- WPt₂Co (space group No. 63): GGA-PBEsol volume 14 Å³/atom
- cobalt monogermanide (space group No. 194), relaxed from P63/mmc: r²SCAN volume 13 Å³/atom
- Ba5SrTi4O14 (space group Amm2): CHGNet 0.3.0 (machine-learned potential) volume 15 Å³/atom
- In₂Ga₃N₅ (space group No. 160), uniaxial strain ε = -0.5% along [112̄0]: r²SCAN volume 13 Å³/atom